According to r²SCAN+rVV10, harmonic, cubic Cs2LiScI6 [No. 225] has a maximum phonon frequency (dispersion-corrected r2SCAN) of 235 cm^-1, a frequency of the most unstable phonon mode in r2SCAN with van der Waals corrections (negative, or 0 if none is unstable) of 0 cm^-1, a lowest zone-center optical phonon frequency (dispersion-corrected r2SCAN, negative if imaginary) of 4 cm^-1 and a r2SCAN+vdW frequency of the octahedral tilting mode (imaginary modes shown as negative) of 3.6 cm^-1.